DFT results

Within LDA (VWN), HfSSe (space group P-3m1) (P-3m1 order with 12% unlike pairs) (remark: doubtful: it includes the strain energy of another functional's geometry) is found to have an energy relative to the P3m1 order with 38% unlike pairs of 2.575 meV/atom.